According to r²SCAN-D4/SMD//B3LYP-D4, the Ga(OH)₂(H₂O)-OZn(OH)(H₂O)₂ + HF reaction in water (Ga-O cleavage, cluster model of In, Ga, Zn or Sn oxide, e.g. IGZO, ITO) (3 added explicit waters, c(etchant) = 1 mol/L, via initial addition of the new group to the metal) (remark: this method missed its lab check; the metal has fewer neighbors than in many solids, so may react far more easily than its film; the metal may hold too few waters; ωB97M-V's barriers on metals are below measured ones; forms with a further bridge, which can be much lower, were left out) has a free energy of activation ΔG_act (25 °C, max. rise from reactants or any prior minimum) of 37.2 kJ/mol and a log10 of the pseudo-first-order Eyring rate constant per bond in s⁻¹ at 25 °C and 1 mol/L etchant of 6.3.
According to LC-ωPBE-D3(BJ)/SMD//B3LYP-D4, the aqueous cleavage of the Ge-O bond of Ge(GeH3)(OH)2-OGeH3 (a cluster model of germanium's native oxide) by HF with H3O⁺ (1 M pre-complexed etchant, +3 explicit H2O, associative route, alternative to the lowest route found) (remark: this method missed its lab check) has a free energy of activation ΔG_act (25 °C, max. rise from reactants or any prior minimum) of 29.0 kJ/mol.